lone N ad-atom on Cu(100) by DFT (PBEsol) (remark: the same calculation in r2SCAN+rVV10 missed its lab check on barriers) → hopping diffusion barrier in the easiest direction 1.733 eV
lone Si ad-atom on Ru(0001) by r2SCAN+rVV10 (remark: this method missed its lab check on barriers) → hopping diffusion barrier in the easiest direction 0.377 eV
single Ru adatom on Ag-substituted Mo(110) (Ag in 1/4 of the top layer) by DFT (PBEsol) (remark: not checked against measurements; the adatom is metastable, as it's lower once it enters or rearranges the surface; the added element's arrangement is assumed) → hopping diffusion barrier in the easiest direction 1.779 eV, barrier for exchange with a surface atom 1.471 eV